Calculated properties

PBEsol predicts that AsCaHMn [P4/nmm, No. 129] has a transverse speed of sound in a polycrystal of 3.214 km/s and an elastic Debye temperature of 433.5 K. HISS gives the (11-20) facet of CoO6SeSr [P312, No. 149] (9.7 Å film) a largest spin moment on one atom of 1.853 μB. HSEsol gives the (10-11) surface of Ag3CuIn3 [P63/mmc] (7.6 Å film) a density of states within about 0.2 eV of the Fermi level of 0.387 states/eV per atom. MACE-MPA-0+D3(BJ) (machine-learned potential) gives the point defect P_S (site 3 of 4) in Cd4S4Se3Zn3 [R3m, No. 160] (1 in 12) a substitution energy of 1.72 eV. BEEF-vdW predicts that the neutral point defect Al_La in Al3Ge2La3Rh [P31m, No. 157] (27-atom cell, from the pure elements) (remark: doubtful: it includes the strain energy of another functional's geometry) has a formation energy of 2.09 eV. HSE06 predicts that the neutral point defect V_O (next to 5 Ba and 1 La) in Ba3LaO4 [C2/m, No. 12] (32-atom cell, from the pure elements) (remark: doubtful: it includes the strain energy of another functional's geometry) has a formation energy of 6.31 eV. HSE06 gives the neutral point defect Ga_Sc in Cu2Ga2MgSc [P-3m1, No. 164] (36-atom cell, from the pure elements) (remark: doubtful: it includes the strain energy of another functional's geometry) a formation energy of 2.10 eV. rev-vdW-DF2 predicts that the (0001) facet of La2Pd6Zn [P-3m1, No. 164] (11.7 Å film) has a density of states within about 0.2 eV of the Fermi level of 0.202 states/eV per atom. r²SCAN predicts that the neutral point defect Vac_Ir (site 6 of 8) in Ge2Ir2TaV [Pm, No. 6] (48-atom cell, from the pure elements) has a formation energy of 3.85 eV. HISS predicts that a neutral Mn-on-Na antisite (site 3 of 3) in Na2MnSiSe4 [P-4] (32-atom cell) has a calculated widest gap near the Fermi level of 2.857 eV, a calculated gap between filled and empty levels of 0.258 eV, a net spin moment of the cell of 4 μB and a largest spin moment on one atom of 4.580 μB. optB88-vdW predicts that a 2D slab of C3Ge2Si4Sn [Imm2, No. 44] (1 layer) (remark: doubtful: it includes the strain energy of another functional's geometry) has a formation energy of 0.29 eV per atom. PET-MAD-S 1.6 (machine-learned potential) gives BiIn6Sb2Se3 [C2/m, No. 12] a volume of 27.0 Å³ per atom.